Formula & Symmetry & Case & Theory & Result & expt. \\
\hline
TaCoPd6 & P-6m2, hexagonal & - & PBEsol & atomic volume 14.4 Å³ per atom & - \\
Fr2AsOF5 & I4mm & -1.6% uniaxial strain along [110] & HISS & calculated smallest valence-to-conduction band gap at the same k-point 6.207 eV; hole eff. mass (directional harmonic avg.) 2.577 m0 & - \\
Mn2V3AlS8 & R-3m, rhombohedral & using the Mn2Cr3AlS8 cell parameters & HISS & net magnetic moment μ 0.29 μB/atom & - \\
digallium pentatelluride (Ga2Te5) & Cmc21, orthorhombic & +1.6% uniaxial deformation along [100] & HSE06+D3 & length of lattice vector a 4.215 Å; length of lattice vector b 16.07 Å; lattice constant c 13.60 Å; crystal density 5.603 g/cc; average nearest-neighbor distance 2.664 Å; minimum first-shell coordination distance d_min of Ga 2.568 Å & unstrained Ga2Te5 (tetragonal, I4/m): density 5.85 g/cm³ (single crystal, directly measured density) \\
In5GaP4Sb2 & Pm & - & PET-OMAD-S (machine-learned potential) & lowest ω_opt(Γ) (< 0 if imaginary) 30.50 cm⁻¹ & - \\
HfZr3Ti3Mg & P3m1 & - & PET-MAD-S 1.6 (machine-learned potential) & Hill-averaged shear modulus GH 24.06 GPa; VRH Young's modulus 65.69 GPa; stiffness matrix element C11 113.7 GPa; stiffness matrix element C12 76.25 GPa; stiffness matrix element C13 51.41 GPa; stiffness matrix element C33 144.6 GPa & - \\
Ni2AuIn2 & P3m1, trigonal & - & PBEsol & atomic volume 16.6 Å³ per atom & - \\
Nb3BC3 & Imm2, orthorhombic & - & r²SCAN & formation enthalpy -0.25 eV atom⁻¹ & - \\
NiAgCu3 & Cm, monoclinic & - & MACE-MPA-0 (machine-learned potential) & atomic volume 13.0 Å³ per atom & - \\
Sr2AuAsO6 & C2/m, monoclinic & -0.75% equibiaxial strain in (010) & LDA & calculated energy gap 1.52 eV & - \\
Ru3Ga & Pm-3m, cubic & using the Fe3Ga cell parameters & r²SCAN & near-Fermi-level density of states (DOS, window half-width ≈ 0.2 eV) 1.116 states/eV per atom; mean Fermi velocity ⟨vF⟩ 3.444 10⁵ m/s; Hill-averaged shear modulus GH 98.87 GPa; VRH Young's modulus 277.2 GPa; stiffness matrix element C11 540.4 GPa; stiffness matrix element C12 436.3 GPa & - \\
Li3PO4 & Pnma & +2% biaxial strain in the (010) plane & PET-OMAD-S (machine-learned potential) & energy difference ΔE with respect to the unstrained lattice 2.683 meV atom⁻¹; avg. in-plane stress (+ = tension) 2.202 GPa & - \\